Calculated properties

crystal; symmetry; case; functional; remark; substitution energy [eV]
L12 NbRu3; Pm-3m; Zr substituting for Ru, 1 in 24; rVV10; doubtful: it includes the strain energy of another functional's geometry; 0.1